In₂BiSbSe₄Te₂ (space group Cm) by LDA (remark: doubtful: it includes the strain energy of another functional's geometry) => enthalpy of formation -0.34 eV per atom
Cu₃Y₃SeS₅ (space group P31m) by SOGGA => enthalpy of formation -1.07 eV per atom
Ca3Cd2 (space group Immm) by PET-OMAD-S (machine-learned potential) => lowest optical-branch frequency at the BZ center (negative for an imaginary mode) 47.85 cm-1
tantalum molybdenum nitride Ta₅MoN₆ (space group P6̄) by HSE06 (remark: doubtful: it includes the strain energy of another functional's geometry) => enthalpy of formation -1.08 eV per atom
SnGe₂Si₅ (space group P3m1) by MS1 => cell volume per atom 22.4 Å³ per atom
cobalt gold phosphide CoAuP (space group P4/nmm) by HSE06 => density of electronic states g(E) within roughly 0.2 eV on either side of the Fermi level 0.241 states/eV per atom
V3Ru (space group Fm-3m) by HSE06 => calculated VBM–CBM gap 0.00 eV
barium strontium tungsten oxide Ba₂SrWO₆ (space group R3̄) by PBEsol => lowest optical-branch frequency at the BZ center (negative for an imaginary mode) 36.26 cm-1
BrF₅ (space group Cmc2₁), at 3 GPa by r2SCAN+D3(BJ) => unit-cell edge length a 6.036 Å, cell length b 6.790 Å, c lattice constant 7.563 Å, ρ 3.748 g/cc, mean distance to the closest neighbouring atom 1.765 Å, minimum distance from F to its nearest neighbors 1.711 Å [expt.: BrF5 (Cmc21) at ambient pressure: density 3.09 g/cm³ (212 K)]
indium sulfide InS₃ (space group P1) by rVV10 => incompressibility 22 GPa
Ba-Pd-Li compound BaPdLi₂ (space group R3̄m) by PBEsol => density of electronic states g(E) within roughly 0.2 eV on either side of the Fermi level 0.623 states/eV per atom, Fermi velocity averaged over the Fermi surface 3.205 10⁵ m/s, polarization-averaged intraband plasma energy 2.937 eV, free-carrier plasma energy in the ab plane 2.662 eV, c-axis unscreened plasma energy 3.422 eV, ρ_0λ averaged over transport directions 24.77 10⁻¹⁶ Ω m²
barium strontium scandium oxide Ba₂SrSc₄O₉ (space group R3̄m) by r²SCAN (remark: doubtful) => electron effective mass m* 1.87 m_e
wurtzite BeO (space group P6₃mc) by AK13 => calculated minimum direct band gap 9.437 eV [expt.: band gap 10.5 eV]
barium lutetium oxide Ba₂Lu₂O₅ (space group P4/mmm), (001) in-plane biaxial strain of -1.5% by r2SCAN+D4 (remark: without LO-TO splitting) => maximum zone-center phonon frequency (no LO-TO splitting) 717 cm-1
Zn-Zr compound ZnZr₃ (space group Cmcm), keeping the MgZr₃ lattice by optB88-vdW => density of electronic states g(E) within roughly 0.2 eV on either side of the Fermi level 1.344 states/eV per atom
TaMo2Pt (space group Ama2) by EAM (force field) => polycrystalline transverse sound velocity 2.534 km s⁻¹, Debye temperature derived from elastic moduli 331.8 K